1. tetragonal Ti2NbCN2 (space group I4mm), in the unit cell of Zr2NbCN2: DFT-PBE DOS within ~0.2 eV of EF 0.417 states/eV per atom
2. orthorhombic TiCu (space group Pmma): SevenNet-0 (machine-learned potential) (remark: doubtful: it relaxed to a cell whose proportions differ from the given one's by over 8%; without LO-TO splitting) highest optical phonon frequency at Γ 234 1/cm
3. zinc-blende ZnSe (space group F-43m), [111] axis strained uniaxially by -2%: DFT (r2SCAN) energy relative to the unstrained structure 2.865 meV per atom, axial stress under uniaxial loading (tensile positive) -2.019 GPa
4. rhombohedral KYO2 (space group R-3m): DFT (LDA) mh* (harmonic average over directions) 1.008 m_0
5. tetragonal Ga2AlAs2Sb (space group I-4m2): DFT-PBEsol Debye temperature from elastic wave velocities 310.9 K
6. B3 BeS, [111] axis strained uniaxially by +2.4%: GW (G₀W₀@PBE) theoretical minimum direct band gap 6.911 eV
7. hexagonal ordered Si0.5Ge0.5 (space group P-6m2): DFT (LDA) enthalpy of formation 0.03 eV/atom
8. CsCl-type RhZn: AM05 volume per atom 13.1 Å^3/atom